When the (100) surface of BaLaSiO3N (space group Pnma) is calculated with r2SCAN, the surface energy is 1.13 J/m².
When a monoclinic DyPt₃Si₂(100) slab (space group No. 12) is calculated with r2SCAN, the surface energy is 1.52 J/m².
When a (10-10)-oriented surface of bismuth diselenide (BiSe$_2$) (space group P-3m1) is calculated with r²SCAN+rVV10, the surface energy is 0.20 J/m².
When a (11-20)-oriented surface of bismuth telluride iodide (BiTeI) (space group P3m1) is calculated with r²SCAN+D4, the surface energy is 0.42 J/m².
We ran r²SCAN+rVV10 on the (25-70) surface of Tl3PO4 (space group P63) and found that its surface energy is 0.31 J/m².
We ran r²SCAN+rVV10 on a (010)-oriented ZnGdCsSe$_3$ surface (space group Cmcm) and found that its surface energy is 0.37 J/m².
We ran r²SCAN+rVV10 on a (101)-oriented NbAg$_2$RbS$_4$ surface (space group I222) and found that its surface energy is 0.31 J/m².
We ran r2SCAN on a (311)-oriented Ni$_2$MoTa$_3$N surface (space group Fd-3m) (non-spin-polarized) and found that its surface energy is 3.09 J/m².
When a (0001)-oriented Ti$_2$SiSe$_2$ surface (space group P-3m1) is calculated with r2SCAN, the surface energy is 0.05 J/m².
We ran r²SCAN+rVV10 on a (121)-oriented Ba$_6$K$_2$Ge$_4$Te$_5$ surface (space group C2) (remark: perhaps lowered by a distortion) and found that its surface energy is 0.43 J/m².
When a (11-22)-oriented Cu$_5$NiCa$_6$As$_6$ surface (space group P-62m) (non-spin-polarized) is calculated with r2SCAN, the surface energy is 0.97 J/m².
When a (10-11)-oriented Zr$_{25}$Ni$_2$Br$_{48}$ surface (space group R3m) is calculated with r²SCAN+rVV10, the surface energy is 0.57 J/m².
When a (001)-oriented SnHgAg$_2$Te$_2$Se$_2$ surface (space group C2) is calculated with r²SCAN+rVV10, the surface energy is 0.36 J/m².
When a (110)-oriented ZnCuAgSiS$_4$ surface (space group I-4) is calculated with r2SCAN, the surface energy is 0.56 J/m².
We ran r²SCAN+rVV10 on a (0001)-oriented Rh$_4$Pt$_3$Se$_{13}$ surface (space group P3) and found that its surface energy is 0.31 J/m².
We ran r2SCAN on a (11-23)-oriented ordered Zr$_2$W$_{1.5}$Mo$_{1.5}$Re surface (space group P-6m2) and found that its surface energy is 3.03 J/m².
We ran r2SCAN on the (0001) surface of V3Re4N6 (space group P-6m2) and found that its surface energy is 2.13 J/m².
When the (21-30) surface of 4H-GaAs (space group P63mc) is calculated with r2SCAN, the surface energy is 0.72 J/m². In experiments on GaAs (zinc-blende, F-43m), the surface energy is 0.86 J/m² ((110) face).
When a (10-10)-oriented TlLaO$_4$C surface (space group P-6m2) is calculated with PBEsol, the surface energy is 0.37 J/m².
We ran r2SCAN on a (101)-oriented Ga$_3$NiYGe surface (space group I4mm) (non-spin-polarized) and found that its surface energy is 1.03 J/m².
When a (010)-oriented In$_4$Pt$_2$Y$_5$ surface (space group Pbam) is calculated with r2SCAN, the surface energy is 1.21 J/m².
We ran r2SCAN on a (110)-oriented Zr$_3$Mg$_2$N$_5$ surface (space group Cmmm) and found that its surface energy is 1.54 J/m².
We ran r2SCAN on a (110)-oriented ZnNiAs surface (space group F-43m) (non-spin-polarized) and found that its surface energy is 1.13 J/m².
When a (001)-oriented Pb$_5$Hg$_7$Ag$_2$Nb$_2$S$_4$ surface (space group Pm) is calculated with r2SCAN, the surface energy is 0.06 J/m².